First-principles data

An In atom (bonded to 6 O; 3.22 Å from the defect) at an O vacancy holding one H (charge -1; as H on metal; the missing O was bonded to 1 In, 1 Ga and 1 Zn; nearest metals Zn at 1.5 Å, Ga at 2.0 Å, In at 2.8 Å, In at 3.2 Å and Ga at 3.3 Å) in amorphous InGaZnO4 cooled from the melt at 270 K/ps was studied in LAK on r2SCAN geometries (remark: such values missed their lab check, which had only other elements; a learned potential made the glass; it may ionize in a larger cell; metals trap two of the electrons, and in HSE06 such forms are almost never as stable as charge +1), where its ¹¹⁵In quadrupolar coupling constant C_Q equals 165 MHz.